1. amorphous SiO2, Cd on Si's site, mean over sites: HSE06 hybrid DFT (remark: this method missed its lab check; a learned potential made the glass; HSE06 spreads holes too much in silica; often inside a band) vertical transition level (0 → -1) relative to the valence band maximum 7.77 eV, vertical CTL (0 → -1) depth from the CBM -0.28 eV
2. Si₄₀N₄₀O₂₀ glass, Agᵢ center, mean over sites: HSE06 hybrid DFT (remark: this method missed its lab check in oxides; a learned potential made the glass; only 1 of 6 sites gave a value) vertical transition level (+2 → +1) relative to the valence band maximum 0.41 eV, vertical CTL (+2 → +1) depth from the CBM 3.83 eV, vertical transition level (+1 → +2) relative to the valence band maximum -1.54 eV, vertical CTL (+1 → +2) depth from the CBM 5.78 eV